Calculated properties

When CdSiAs2 (P-42c, No. 112) is calculated with G0W0@r2SCAN (with r2SCAN's spin-orbit coupling added), the calculated G0W0+SOC direct band gap is 0.67 eV and the calculated Eg,dir − Eg (G0W0+SOC) is 0.12 eV.